Q: What does DFT (r2SCAN) give for the tetragonal LaMg₄Pd₂(100) surface (P4₂/mnm) (slab: large)?
A: The E_ads of CO (r2SCAN) is -1.771 eV.

Task: estimate the DFT (r2SCAN) result for the hexagonal Zr₂PbN(0001) surface (P6₃/mmc).
Answer: E_ads of CO (r2SCAN) -3.242 eV

Task: estimate the DFT (r2SCAN) result for the rhombohedral Pt₂Au₃(0001) surface (R3̄m).
Answer: E_ads of CO (r2SCAN) -0.479 eV

Task: estimate the DFT (r2SCAN) result for the (010) surface of NbPdB (Cmcm).
Answer: E_ads of CO (r2SCAN) -1.38 eV